Simulation summary

Calculations on tetragonal IrCo2Al (110) (P4/mmm) (3.7-Å-thick slab) with HSE06 hybrid DFT yield a work function φ of 4.43 eV.
With DFT (PBEsol), we obtain for tetragonal V3Mo2Ru (110) (P4/mmm) (8.5-Å-thick slab) a work function φ of 4.72 eV.
With DFT-LDA, we obtain for tetragonal NiAu2Zn3 (110) (P4/mmm) (8.5-Å-thick slab) a work function φ of 4.72 eV.
Calculations on rhombohedral Mn3Ga4 (10-11) (R-3m) (10.6-Å-thick slab) with HISS yield a work function φ of 4.25 eV.
Calculations on the (0001) surface of Ir2Rh (P-3m1) (13.2 Å film) with HSE06 hybrid DFT yield a work function φ of 5.53 eV.
With HISS, we obtain for the (10-10) surface of Ca3Mg4Y2 (P-3m1) (9.5 Å film) a work function φ of 2.91 eV.
Calculations on tetragonal Mn4RhCo3 (100) (I4/mmm) (8.1-Å-thick slab) with HSE06 hybrid DFT yield a work function φ of 4.07 eV.
With r2SCAN meta-GGA, we obtain for monoclinic CoPdNi3 (010) (Cm) (5.1-Å-thick slab) a work function φ of 4.39 eV.
With optB88-vdW, we obtain for cubic TaSn (001) (P213) (5.4-Å-thick slab) a work function φ of 4.20 eV.
With DFT-LDA, we obtain for the (001) surface of CoTi2S4 (C2/m) (15.3 Å film) a work function φ of 5.07 eV.
Calculations on orthorhombic Zr2ZnAl (010) (Amm2) (8.4-Å-thick slab) with HSE06 hybrid DFT yield a work function φ of 3.29 eV.
Calculations on orthorhombic FeCo3Ge (001) (Cmcm) (5.9-Å-thick slab) with HSE06 hybrid DFT yield a work function φ of 4.58 eV.
With r2SCAN+rVV10, we obtain for tetragonal MgV2Rh3 (110) (P4/mmm) (8.0-Å-thick slab) a work function φ of 4.58 eV.
Calculations on monoclinic TaNbAsP (010) (Cm) (6.7-Å-thick slab) with DFT (PBEsol) yield a work function φ of 4.73 eV.
With MS-PBEl, we obtain for tetragonal LaIn6 (101) (P4/nbm) (7.8-Å-thick slab) a work function φ of 3.87 eV.
With rev-vdW-DF2, we obtain for monoclinic TiAl5 (010) (C2/m) (4.3-Å-thick slab) a work function φ of 4.27 eV.